## alpha-Al2O3, Mg dopant on an Al site, charge 0, spin 1/2, about C1 symmetry, nucleus: Al with 6 O at 1.85 to 1.95 Å, 1.94 Å from the atom with the most spin
HSE06 results
remark: the isotropic part lacks core polarization
principal ²⁷Al hyperfine coupling of smallest magnitude: -12.9 MHz
intermediate-magnitude principal value of the ²⁷Al hyperfine tensor: -15.7 MHz
largest-magnitude principal component of A(²⁷Al): -15.8 MHz